DFT results

We ran r2SCAN meta-GGA on the (11-20) surface of La3Bi2Te [P-3m1] (6.9 Å film) and found that its N(E) within ~0.2 eV of E_F is 0.487 states/eV per atom. When the (100) surface of yttrium fluoroselenide [P4/nmm] (11.5 Å film) is calculated with HSEsol, the CBM depth below vacuum is 3.51 eV. We ran r²SCAN-L on substitutional antimony on the niobium site in Z phase (CrNbN) (1 in 8) and found that its energy of substitution is 5.56 eV. We ran r²SCAN+SOC on the (100) surface of In2Ag2Ba [P4/nmm] (4.8 Å film) and found that its N(E) within ~0.2 eV of E_F is 0.612 states/eV per atom. When Sr3Ca3Sn10 [C2] is calculated with SCAN+rVV10 (remark: doubtful: it includes the strain energy of another functional's geometry), the alloy formation enthalpy from the Cmcm parent compounds Sr3Sn5 and Ca3Sn5 is 16.00 meV per atom. When Mo substituting for Si in beta-Y2Si2O7 [C2/m] (1 in 6) is calculated with DFT (PBEsol), the total spin moment m_s of the cell is 2 μB and the largest local spin magnetic moment μ_spin is 1.003 μB. When a neutral vacant cadmium site (site 7 of 7) in Cd7S3SeTe3 [R3m] (42-atom cell) is calculated with r2SCAN meta-GGA (remark: doubtful: the moment doesn't fit the electron count, so bands are partly filled on this k-mesh), the total spin moment m_s of the cell is 0.638 μB and the largest local spin magnetic moment μ_spin is 0.220 μB. We ran DFT (PBEsol) on the (100) surface of Ni2MgP2 [I4/mmm] (7.6 Å film) and found that its work function Φ is 4.48 eV. When the (001) surface of ZrCu4S4 [I-42m] (16.0 Å film) is calculated with DFT (PBEsol), the CBM depth below vacuum is 4.62 eV. When In substituting for Al (site 2 of 3) in GaAlP2 [C2] (1 in 9) is calculated with PET-OMat-S (machine-learned potential), the energy of substitution is 0.93 eV. When the (110) surface of AuAgIn [I4mm] (9.0 Å film) is calculated with DFT-LDA, the work function Φ is 4.46 eV. We ran PBE0-1/3 on a neutral selenium-on-cadmium antisite defect in SnCdPb2Se4 [P2/m] (32-atom cell) and found that its calculated widest gap in the density of states around E_F is 1.259 eV and its calculated E_gap (HOMO-LUMO) is 1.259 eV. When the (11-20) surface of PbAgLa [P6_3mc] (7.3 Å film) is calculated with r²SCAN+SOC (remark: doubtful: so small a gap may close between the k-points), the calculated E_g is 0.07 eV. When Ni2Re5MnY4Si8 [I-42m] is calculated with HSE06 hybrid DFT (remark: doubtful: the cell isn't fully relaxed), the E_form is -0.64 eV/atom. We ran r2SCAN meta-GGA on the (10-10) surface of FeSc6Se2 [P-62m] (6.3 Å film) and found that its surface energy is 0.75 J/m². We ran HISS on CuPd2La2 [Immm] and found that its N(E) within ~0.4 eV of E_F is 0.564 states/eV per atom. When Cu3Au-type Ir3Nb is calculated with BLYP (remark: doubtful: it includes the strain energy of another functional's geometry), the E_form is -0.58 eV/atom. We ran r2SCAN meta-GGA on a neutral vacant copper site (12-fold site) in Zn2Cu7 [P-62m] (27-atom cell, Zn-rich) (remark: doubtful) and found that its E_f is 0.79 eV. We ran r2SCAN meta-GGA on Rh7FeMn4Si4 [P-43m] and found that its magnetic moment per atom is 1.19 Bohr magnetons per atom. We ran rev-vdW-DF2 on substitutional lutetium on the scandium site in B1 scandium monoselenide (1 in 16) (remark: doubtful: it includes the strain energy of another functional's geometry) and found that its energy of substitution is 0.20 eV. We ran DFT (PBEsol) on the (001) surface of Ca2GeS4 [Fddd] (11.3 Å film) and found that its CBM depth below vacuum is 4.07 eV. We ran r²SCAN+D3(BJ)+SOC on the (110) surface of Ca2In2Bi3 [C2/m] (8.7 Å film) (remark: doubtful: it includes the strain energy of another functional's geometry) and found that its surface energy is 0.53 J/m². We ran DFT-LDA on Zn3Sc2O6 [R3m] and found that its calculated widest gap in the density of states around E_F is 1.948 eV and its calculated E_gap (HOMO-LUMO) is 1.948 eV. When the (001) surface of FeCa4O5 [I4/m] (9.4 Å film) is calculated with r2SCAN meta-GGA (remark: doubtful: the run may have ended in a false, metastable or unconverged electronic or spin state), the ionization potential is 1.68 eV.